DFT results

Q: What does PBE give for 21R-carborundum (+0.8% biaxial strain in the (0001) plane)?
A: The electron effective mass is 0.45 m_e.
Experimentally, unstrained SiC (phase not stated) has an electron mass of 0.6 m_e.

Task: estimate the PBE result for LiSrP in P-62m.
Answer: electron effective mass 0.32 m_e

Q: What does rSCAN give for YGa5N6 in P-3m1, #164?
A: The electron effective mass is 0.27 m_e.

Task: estimate the PBE+D3(BJ) result for Ga6AlInP8 in Pm, #6 (+1.6% uniaxial strain along [010]).
Answer: electron effective mass 0.11 m_e

Q: What does PBEsol give for Pb2HfSnO6 in I4mm, #107 (at 2 GPa)?
A: The electron effective mass is 0.31 m_e.

Q: What does r²SCAN give for NaAuC2N2 in R-3, #148 (+1% biaxial strain in the (0001) plane)?
A: The electron effective mass is 0.28 m_e.

Task: estimate the PBEsol result for magnesium titanium trioxide in Pm-3m, #221.
Answer: electron effective mass 0.31 m_e

Task: estimate the PBE result for alpha-Si3N4 in P31c.
Answer: electron effective mass 0.71 m_e
As measured, Si3N4 (amorphous) has an electron mass of 0.5 m_e (film, approximate value).